DFT results

CuMoNiTi3 (I4/mmm), +1% equibiaxial strain in (110) / DFT (PBEsol) / D(E) averaged from about 0.4 eV below to about 0.4 eV above EF 1.101 states/eV per atom / strain energy Es 1.589 meV per atom / average in-plane stress (σxx + σyy)/2 (tensile > 0) 1.781 GPa
ScCdSn (Cmcm) / rev-vdW-DF2 / D(E) averaged from about 0.4 eV below to about 0.4 eV above EF 0.501 states/eV per atom